Crystal; Space group; Case; Method; Remark; Result
BaAu3Ni2; P6/mmm; -; GGA-PBEsol; -; bulk modulus K 117 GPa
Se7Sn3TeTi; Cm; -; HSE06+D3(BJ); doubtful; computed min. direct gap 0.323 eV
InMg2O6Sb; R3; -; SevenNet-0+D3(BJ) (machine-learned potential); -; "modulus of rigidity (Hill average) 71.07 GPa; Young's modulus (Voigt–Reuss–Hill average) 184.7 GPa; second-order elastic constant C11 263.6 GPa; second-order elastic constant C12 118.5 GPa; second-order elastic constant C13 99.88 GPa; second-order elastic constant C33 226.0 GPa"
C4H2N2O4; P2_1/c; P = 4.5 GPa; rVV10; without LO-TO splitting; highest Γ-point phonon frequency 3109 cm⁻¹
MgBeZn2Se4; Aem2; -; HSE06 hybrid DFT; -; energy difference ΔE with respect to the I-42m ordered configuration 7.420 meV/atom
In2Ga2Bi2AsSb; C2; -; r2SCAN meta-GGA; -; average of the 4 shortest interatomic distances from the Bi site 2.828 Å
CuSiPS; R3m; -; r2SCAN meta-GGA; -; "harmonic average of the effective mass of holes over crystal directions 0.510 mₑ; median optical excitation energy 4.757 eV"
Zr2S3Se; Fmm2; at 12 GPa; r²SCAN+D3(BJ); -; "a-axis length 5.958 Å; unit cell dimension b 8.795 Å; c-axis length 7.774 Å; theoretical density 5.830 g/cc; mean nearest-neighbour distance 2.476 Å"
PdPtB; P2/m; +0.75% biaxial strain in the (001) plane; OFR2; -; density of states N(E) averaged over approximately EF ± 0.2 eV 0.275 states/eV per atom
ordered ZrS0.5Se1.25Te0.25; P3m1; (0001) plane strained biaxially by -1.5%; HSE06+D3(BJ); -; density of states N(E) averaged over approximately EF ± 0.4 eV 0.152 states/eV per atom
barium iridium oxide BaIrO2; Cmcm; -; MGGAC; -; density of states N(E) averaged over approximately EF ± 0.2 eV 0.400 states/eV per atom
V6CrRu; Cmmm; -; r2SCAN meta-GGA; -; density of states N(E) averaged over approximately EF ± 0.2 eV 1.095 states/eV per atom
La3Pt2Ge2; Immm; -; GGA-PBEsol; without LO-TO splitting; highest Γ-point phonon frequency 210 cm⁻¹
Er-Cr-Ga compound ErCr2Ga2; I4/mmm; -; MACE-MPA-0 (machine-learned potential); without LO-TO splitting; highest Γ-point phonon frequency 230 cm⁻¹
Pb2SnZr3O9; P4/mmm; -; GGA-PBEsol; -; mean atomic volume 14.2 Å3/atom
BiC2Pb3Y8; Amm2; -; GGA-PBEsol; -; density of states N(E) averaged over approximately EF ± 0.4 eV 0.457 states/eV per atom